{"formula": "baddeleyite (ZrO₂)", "case": "Cl-La pair (Cl_O–La_Zr), charge -1, spin 1/2, on the O site with 3 Zr at a mean 2.09 Å, about C1 symmetry, nucleus: Zr with 6 O at 2.05 to 2.30 Å and 1 Cl at 2.49 Å, with the most spin", "xc": "DD-PBE0 on HSE06 geometries", "remark": "hardly checked against measurements for such a metal; the orbital term is left out, and may be large; the isotropic part lacks core polarization", "axial ⁹¹Zr hyperfine coupling b (A∥ = a + 2b) [MHz]": 10.0}